Simulation summary

zinc oxide (ZnO), Cu-N pair (Cu_Zn–N_O), charge -1, spin 1/2, about C3v symmetry, nucleus: Zn with 1 N at 1.92 Å and 3 O at 2.01 to 2.03 Å, 3.09 Å from the atom with the most spin, mean of 3 alike
functional: HSE06 hybrid DFT
remark: the isotropic part lacks core polarization
⁶⁷Zn HFC tensor eigenvalue of least magnitude: -4.22 MHz
intermediate-magnitude principal value of the ⁶⁷Zn hyperfine tensor: -5.12 MHz
largest-magnitude principal value of the ⁶⁷Zn hyperfine tensor: -7.03 MHz

bixbyite In2O3 (Ia-3), Al on In's site next to Zn on In's site, charge 0, spin 1/2, on the In site with 6 O at a mean 2.18 Å and the In site with 6 O at a mean 2.19 Å, about C1 symmetry, nucleus: Zn with 4 O at 2.01 to 2.14 Å, part of the defect, 2.65 Å from the atom with the most spin
functional: HSE06 hybrid DFT
remark: a lower, rearranged state exists; the isotropic part lacks core polarization
⁶⁷Zn HFC tensor eigenvalue of least magnitude: -14.6 MHz
intermediate-magnitude principal value of the ⁶⁷Zn hyperfine tensor: -17.4 MHz
largest-magnitude principal value of the ⁶⁷Zn hyperfine tensor: -18.0 MHz

aluminum nitride (AlN), Ti-Zn pair (Ti_Al–Zn_Al), charge -1, spin 1/2, about Cs symmetry, nucleus: Zn with 4 N at 2.00 to 2.05 Å, part of the defect, 2.95 Å from the atom with the most spin
functional: HSE06 hybrid DFT
remark: the isotropic part lacks core polarization
⁶⁷Zn HFC tensor eigenvalue of least magnitude: -0.05 MHz
intermediate-magnitude principal value of the ⁶⁷Zn hyperfine tensor: -0.52 MHz
largest-magnitude principal value of the ⁶⁷Zn hyperfine tensor: -1.14 MHz